Calculated properties

r2SCAN gives SrCu [P63/mmc, no. 194] a solar absorptance αs (flat surface) of 34 %, a negative of the ratio of the real to the imaginary part of the permittivity at 555 nm of 1.42, a reflectivity R(λ = 555 nm) of 65 %, a daylight transmittance at a film thickness of 10 nm of 57 %, a difference in %R between polarizations (λ = 555 nm) of 21 points and a ratio of the second-largest to the largest principal plasma energy of 0.99.
r²SCAN+rVV10 gives KNa2Li2Bi4 [Cm] a solar absorptance αs (flat surface) of 57 %, a negative of the ratio of the real to the imaginary part of the permittivity at 555 nm of 0.04, a reflectivity R(λ = 555 nm) of 41 %, a daylight transmittance at a film thickness of 10 nm of 42 % and a difference in %R between polarizations (λ = 555 nm) of 45 points.
r²SCAN+rVV10 predicts that BaTl2Se [P4/mmm, no. 123] has a solar absorptance αs (flat surface) of 38 %, a negative of the ratio of the real to the imaginary part of the permittivity at 633 nm of 0.03 and a reflectivity R(λ = 633 nm) of 67 %.
r²SCAN+rVV10 predicts that Y5IrTe4 [R-3m, no. 166] has a solar absorptance αs (flat surface) of 53 %, a ratio of the second-largest to the largest principal plasma energy of 1 and a mean absorption cross section per unit volume of a small sphere in water at wavelengths from 400 to 700 nm of 15.5 μm² per μm³.
r²SCAN+rVV10 gives Ti5MoAu2 [P-4m2, no. 115] a solar absorptance αs (flat surface) of 35 %, a negative of the ratio of the real to the imaginary part of the permittivity at 633 nm of 0.33, a reflectivity R(λ = 633 nm) of 65 %, a daylight transmittance at a film thickness of 10 nm of 19 %, a difference in %R between polarizations (λ = 633 nm) of 4 points and an average interband ε2 from 800 to 2500 nm of 58.8.
r2SCAN predicts that Sn12As2P7 [P-3m1, no. 164] has a solar absorptance αs (flat surface) of 32 %, a negative of the ratio of the real to the imaginary part of the permittivity at 633 nm of 0.36, a reflectivity R(λ = 633 nm) of 73 %, a daylight transmittance at a film thickness of 10 nm of 9 %, a difference in %R between polarizations (λ = 633 nm) of 2 points and a ratio of the second-largest to the largest principal plasma energy of 1.
r²SCAN+rVV10 predicts that LuIrC [P42/mmc, no. 131] has a solar absorptance αs (flat surface) of 45 %, a negative of the ratio of the real to the imaginary part of the permittivity at 633 nm of 0.00, a reflectivity R(λ = 633 nm) of 48 % and a difference in %R between polarizations (λ = 633 nm) of 13 points.
r2SCAN gives hexagonal zirconium ruthenium phosphide a solar absorptance αs (flat surface) of 47 %, a negative of the ratio of the real to the imaginary part of the permittivity at 633 nm of 0.00, a reflectivity R(λ = 633 nm) of 51 %, a daylight transmittance at a film thickness of 10 nm of 18 %, a difference in %R between polarizations (λ = 633 nm) of 5 points and an average interband ε2 from 800 to 2500 nm of 30.4.